At the r2SCAN+rVV10 level, the reaction Al(CH3)3(g) + H* → Al(CH3)2* + CH4(g) (exchange with a surface group; the molecule's C atom bonds to the surface group's H atom, and the rest of the molecule stays on the surface) at a surface N atom on hydrogen-covered InN(000-1) (H coverage of 3/4 monolayer, surface supercell of 1.30 nm²) shows a Bader net atomic charge on the reacting N atom, transition state of -1.48 e, a Bader net atomic charge on the reacting H atom, transition state of 0.34 e, a Bader net atomic charge on the reacting Al atom, transition state of 2.41 e and a Bader net atomic charge on the reacting C atom, transition state of -0.49 e.
According to r2SCAN+rVV10, the reaction C2H5* + H* → C2H6(g) (recombinative desorption) at two bonded surface atoms (Al-C2H5 and N-H) on otherwise clean AlN(11-20) (1.07 nm² cell) (remark: charges from the smooth valence density) has a Bader atomic charge on the reacting N centre at the saddle point of -2.18 e, a Bader atomic charge on the reacting Al centre at the saddle point of 2.39 e, a Bader atomic charge on the reacting H centre at the saddle point of 0.32 e and a Bader atomic charge on the reacting C centre at the saddle point of -0.55 e.